DFT results

formula  symmetry  system  method  remark  result
cubic Sc2O3  -  Ba dopant on a Sc site, substitutional site 8a, coordination number 6 with O ligands, mean bond length at the site 2.12 Å  HSE  the host's gap may be too narrow; not checked against measurements  (-/+) transition level above the valence band 1.20 eV; (-/+) transition level below the conduction band 4.52 eV
H at the Σ3 (112)[1-10] symmetric tilt grain boundary in fcc Al  -  1.28 solute atoms per nm²  RPBE  the same calculation in r2SCAN missed its lab check  segregation energy at the most stable site, relative to the most stable site in bulk Al (negative = bound) -0.26 eV
GaAs  F-43m, #216  substitutional Cu on the Ga site at the Ga-core vacancy-type Frank partial, partial with b = 1/3⟨111⟩ bounding a (111) stacking fault, ξ ∥ ⟨110⟩, lowest-energy core of those found, 1 defect per 16.0 Å of line length  dielectric-dependent r2SCAN hybrid on r2SCAN geometries  the same calculation in r2SCAN missed its lab check in Si  binding energy to the dislocation (positive = attractive) for a mid-gap Fermi level, charge state 0 at the core and -2 in the bulk 0.92 eV
the reaction (CH3)3CNH2* → (CH3)3CNH* + H* on Mo(110) precovered with 2.3 (Cp) per nm²  -  1.75 nm² cell  r2SCAN+rVV10//rev-vdW-DF2  the same calculation in rev-vdW-DF2 missed its lab check on clean surfaces' barriers  reaction barrier measured from the adsorbed reactant 0.77 eV
anatase TiO2 (I41/amd) containing 1.8×10²¹ cm⁻³ substitutional Sb on Ti sites (6.25% site fraction)  -  periodic neutral impurities, r2SCAN lattice of the undoped host, spin-orbit coupling neglected  LAK on r2SCAN geometries  not checked against measurements  number of free electrons per dopant atom 1
amorphous mixed oxide of indium, gallium and zinc in the atomic proportions 3:1:2  -  O atom (neighbours Ga at 1.86 Å (which has 4 O), In at 2.09 Å (5 O), In at 2.13 Å (5 O)), sample 5, generated by quenching, no defect introduced, smeared by 1 eV, energy axis anchored to the peak position measured for ZnO  LAK with a full core hole on r2SCAN geometries  not checked against measurements; a learned potential made the glass  O K-edge XANES peak height (absolute cross section, peak 1 of 3) 1.08 Mb; O K-edge absorption cross section at the 2nd of 3 peaks 0.73 Mb; absolute height of the 3rd of 3 oxygen K-edge absorption peaks 0.53 Mb
CHC(O)CC(CH)O* fragmentation step giving CHC(O)CCO* + CH* on an Ir(100) slab  -  -  non-spin-polarized r2SCAN+rVV10//rev-vdW-DF2  the same calculation in rev-vdW-DF2 missed its lab check; these minima needn't be the lowest  E_TS − E_min, with min the local minimum just before the transition state 0.827 eV; reverse E_a from the product-side minimum next to the TS 1.051 eV
reaction MoOF4(g) + SiHCl3(g) → MoO(SiCl3)F3(g) + HF(g)  -  -  ωB97X-D3(BJ)  -  entropy of reaction at 298 K and 1 bar -8.4 J/(mol K); ΔZPE of reaction -3.1 kJ/mol
amorphous In-Ga oxide (In:Ga = 1:5)  -  H atom (neighbours Ga at 1.62 Å (which has 4 O), Ga at 1.89 Å (4 O); nearest O at 2.48 and 2.63 Å) at an O vacancy with one H 3.2 Å away (charge -1; as H on metal; the missing O was bonded to 3 Ga; the metals nearest to the vacant site are Ga at 1.6 Å, In at 1.8 Å, Ga at 2.1 Å, Ga at 3.1 Å and Ga at 3.4 Å)  r²SCAN  such values missed their lab check, which had only other elements; a learned potential made the glass; metals trap two of the electrons, and in HSE06 such forms are almost never as stable as charge +1  ²H quadrupole coupling constant C_Q 0.090 MHz; η (EFG) 0.04
pristine (0001) facet of α-phase Al2O3  -  C atom (bonded to H and C, and to Al of the surface) of intact adsorbed C2H2, at a coverage of 0.73/nm²  PBEsol ΔSCF on r2SCAN+rVV10 geometries  -  binding energy E_b of the carbon 1s level with respect to the vacuum level of the surface without adsorbates (calibrated to one measured line) 288.13 eV
zinc-blende ZnS(110) with 1 ML of H2S (one per surface Zn), one-third dissociated into SH and H  -  band of the free S-H stretch of weakly hydrogen-bonded SH2 bonded to Zn (one mode per cell) at the reacting site after the step S-H* + HfCl4 → S-HfCl3* + HCl, cell covering 1.2 square nanometres  r2SCAN+rVV10  the product may have lower forms; rough for a hydrogen-bonded group  fundamental frequency in the Morse oscillator model 2548 cm^-1
amorphous In-Ga oxide (In:Ga = 1:2)  -  Ga atom (bonded to 4 O; 3.94 Å from the defect) at interstitial H (charge +1; as a hydroxyl; nearest metals Ga at 2.2 Å, Ga at 2.4 Å, Ga at 2.7 Å, Ga at 2.7 Å and Ga at 2.8 Å)  r²SCAN  not checked against measurements; a learned potential made the glass; includes a lasting rearrangement of the glass; without the cell's charged background, about 0.2 eV higher per unit of positive charge; with the core hole its sign may differ  initial-state chemical shift of the Ga 1s binding energy from its mean in the defect-free film 0.40 eV; Ga 1s binding energy shift in the initial-state approximation, relative to the same atom without the defect 0.05 eV
transition state for diffusion of H into the Al-terminated γ-TiAl(110) surface  -  indices of the four-atom cell, the most weakly bound atom of an adsorbed layer of 10.2 H atoms/nm² (7 per cell), with the others left on the surface, between its most stable site up to 2.15 Å deep and that 2.15 to 5 Å deep  rev-vdW-DF2  -  H vibrational frequency (lower of two transverse modes, frozen lattice) 1492 cm^-1; higher frequency of the two H modes orthogonal to the reaction coordinate in a rigid host 1812 cm^-1
In on W's site in amorphous WSi2  -  mean over sites  RPBE on r2SCAN geometries  not checked against measurements; a learned potential made the glass  E_sub with μ_In and μ_W set to the bulk elements 2.42 eV
O-deficient site (V_O) with 2 F added, close to the monoclinic HfO2(001)/a-SiO2 interface  -  located in the monoclinic-phase HfO2, 5.9 Å off interface #1  HSE  one site in one model; its depth differs with its charge; this method missed its lab check  isotropic HFCC (177Hf) of the atom with the largest spin population, charge state -1 -12.8 MHz
amorphous HfO2 surface with F at an areal density of 6.7 atoms/nm²  -  O atom (bonded to O and 2 Hf of the surface) of adsorbed atomic O, at a coverage of 0.84/nm²  PBEsol ΔSCF on r2SCAN+rVV10 geometries  not checked against measurements; one small patch, and a learned potential made the glass; the surface is metastable, as it has a lower form; a bond of the surface opens; less sure, as electrons probably drifted into a level that the hole pulls down  O 1s core-level shift with respect to O bound to 2 H atoms in gaseous H2O -2.05 eV
adsorbed SiH3SiH2SiH2 on a CoSi(100) surface terminated by cobalt and silicon and already carrying 2.6 acetylacetonate ligands per square nanometer  -  1.56 nm² cell, acac: acetylacetonate  optB88-vdW//rev-vdW-DF2  the same calculation in rev-vdW-DF2 missed its lab check on clean surfaces; an adsorbate has partly split; an adsorbed state may be short-lived; the clean surface was searched harder than the layer; the clean surface's cell may differ in width  ΔE_ads relative to the clean surface (positive = weaker adsorption) 2.08 eV
amorphous form of Ga2O3  -  H atom (neighbours Ga at 1.58 Å (which has 3 O); nearest O at 2.55 and 2.56 Å) at an O vacancy holding one H (charge +1; as H on metal; the missing O was bonded to 3 Ga; nearest metals Ga at 1.9 Å, Ga at 2.2 Å, Ga at 2.6 Å, Ga at 2.7 Å and Ga at 2.9 Å)  HSE06 on r2SCAN geometries  such values missed their lab check, which had only other elements; a learned potential made the glass  ²H quadrupole coupling constant C_Q 0.071 MHz; η (EFG) 0.01
InGaZnO4 (amorphous, quench rate = 3 K/ps)  -  O atom (bonded to 1 In, 1 Ga and 2 Zn at 1.86 to 2.18 Å), defect-free, melt-quenched sample 6  HSE06 on r2SCAN geometries  such values missed their lab check; a learned potential made the glass; the sign means little, as η is near 1  C_Q(¹⁷O) -3.60 MHz
ordered Hf0.5Zr0.5O2  Pc, #7  Cr dopant on a Hf site, polar orthorhombic phase, Hf and Zr in alternate (001) planes, charge 0, spin 1, about C1 symmetry, nucleus: O with 1 Cr at 1.79 Å, 1 Hf at 2.32 Å and 1 Zr at 2.32 Å, 1.79 Å from the atom with the most spin  r2SCAN on HSE06 geometries  -  oxygen-17 quadrupole coupling constant (QCC) 4.13 MHz; Voronoi spin population of the atom -0.046 electrons
interstitial hydrogen in amorphous indium titanium oxide (In:Ti = 5:1)  -  S3 (155-atom structural model)  HSE06 (relaxed in HSE06)  a learned potential made the glass; the activation energy is too high, to judge by measurements on In-Ga-Zn oxides  percolation barrier for migration, referenced to the deepest site, charge +1 1.36 eV
HfO2:(Si,Sn) in the polar Pca2₁ phase, on 6.25% and 6.25% of cation sites respectively  -  at zero stress, one Hf28Si2Sn2O64 SQS realization, spatially uniform switching, roles of polar and spacer layers exchanged  GGA-PBEsol  not checked against measurements; the polar phase is strongly distorted  activation barrier for ferroelectric switching 19.5 meV per formula unit; total energy change on polarization reversal with the dopant configuration frozen -5.7 meV per formula unit; P_s = ΔP/2 along the c axis 33.9 μC/cm²
Ta5N6  P63/mcm, #193  interstitial Cr atom  PBEsol on r2SCAN geometries  not checked against measurements  heat of solution of Cr from bulk chromium 2.00 eV
amorphous LaAlO3  -  one H2O molecule, at one cell's bottleneck, centred 1.14 Å from the nearest atom of the undisturbed glass, closest contact H to O 1.40 Å, at the transition state  r2SCAN+rVV10  a learned potential made the glass; bonds of the glass change; for the intact gas, which may also react with the glass; the gas reacts beyond the saddle; one of the path's saddles is unconfirmed, so the barrier may be too low; a lower path may be missing  net molecular charge (Bader) -0.16 e; maximum intramolecular bond length d_max 1.038 Å; largest atomic displacement u_max (glass atoms only) 1.23 Å; strain energy stored in the glass 2.48 eV
amorphous mixed oxide of indium, gallium and zinc in the atomic proportions 1:3:6  -  Zn atom (bonded to 4 O; 3.72 Å from the defect) at an O vacancy (charge 0; the missing O was bonded to 1 Ga and 3 Zn; nearest metals Ga at 1.6 Å, Zn at 1.7 Å, Zn at 1.8 Å, Zn at 2.7 Å and Zn at 3.0 Å)  LAK on r2SCAN geometries  such values missed their lab check; a learned potential made the glass; the sign means little, as η is near 1  zinc-67 quadrupolar coupling C_Q -19.2 MHz
1T-HfSe2 monolayer, free-standing, with adjacent upper-face and lower-face Se vacancies at minimum separation and one Nb atom  -  -  RPBE on r2SCAN+rVV10 geometries  not checked against measurements; the empty opening is metastable  through-sheet diffusion barrier from where the atom lands 1.43 eV
diamond(111), with one H on each top C atom, after adsorbing 1.1 HF per nm²  -  removal of one surface atom as CF(g), simulation cell with a 0.88 nm² cross-section parallel to the surface  r2SCAN+rVV10  not checked against measurements; a rebuilt layer, which a real surface needn't reach; an upper bound; this coverage is unstable against its neighbours, or a lower structure was missed  ΔE_rem (minimum over sites found, any ligands supplied by the surface) 8.66 eV
CH3OH* dissociation to CH3O* and H* on the Rh(111) surface at a Cp precoverage of 1.9 nm⁻²  -  1.57 nm² of surface per periodic cell  harmonic transition-state theory on RPBE//rev-vdW-DF2  -  lg(k_fwd/s⁻¹) at 200 °C 3.5; lg(k_fwd/s⁻¹) at 300 °C 4.9; lg(k_fwd/s⁻¹) at 400 °C 5.9; 300 °C reverse rate constant per site at unit coverages, log10(k/s⁻¹) 7.7
(111) facet of BaF2  -  reaction Ba(Me2amd)* + F* + H(Me2amd)(g) → Ba(Me2amd)2* + HF(g) (Me2amd = N,N'-dimethylacetamidinate) at a top Ba atom (originally bonded to 7 F), simulation cell with a 1.48 nm² cross-section parallel to the surface  RPBE//r2SCAN+rVV10  not checked against measurements  energy change on ligand uptake 2.05 eV
isolated molybdenum adatom on the (111) surface of gold subjected to 1.5% tensile biaxial strain  -  -  RPBE  the same calculation in r2SCAN+rVV10 missed its lab check on metal adatoms  E_ads (vs. isolated atom, negative = bound) -2.111 eV
O vacancy in the vicinity of the a-SiO2/a-La2O3 interface  -  site in the amorphous La2O3 film, 2.4 Å off interface 1, CN = 3 (La)  HSE  one site in one model  total spin magnetic moment (q = +2) 0.00 Bohr magnetons; shortest La–La internuclear distance across the vacancy with defect charge q = +2 4.44 Å
W on Ga's site with added H near the interface of amorphous SiO2 on amorphous InGaZnO4  -  0.3 Å into the amorphous InGaZnO4 from interface 1  HSE  one site in one model; the passivant doesn't stay bonded at the defect; its depth differs with its charge; not checked against measurements  binding energy (positive if bound) relative to interstitial H 6.0 Å into the amorphous InGaZnO4, Fermi level at the CBM of amorphous InGaZnO4 0.32 eV